Simulation summary

We ran RPBE at r²SCAN's lattice on In on Ga's site next to interstitial H in wurtzite GaN [P63mc] (charge +1, Cs symmetry, local vibrational mode: the 2nd highest of 6, a bend or wag of H across its bond to N) and found that its vibrational frequency in the harmonic approximation is 890 cm^-1.

When the reaction SiH2Cl2(g) → SiHCl2* + H* (dissociative adsorption; SiHCl2 goes to the Si atom and H to the Ga atom) at the two atoms of one dimer (bare Si and bare Ga) on clean silicon (001) surface with a 2×1 reconstruction (2.36 nm² cell) is calculated with HSE06-D3(BJ)//r²SCAN+rVV10 (remark: r2SCAN+rVV10 missed its lab check on barriers), the Ea from the adsorbed state is 0.77 eV, the ΔETS with reactants at infinite separation as reference is 0.09 eV, the ΔE‡_rev is 1.75 eV and the max(Ej − Ei) over all states i and later states j of the reaction path is 0.77 eV.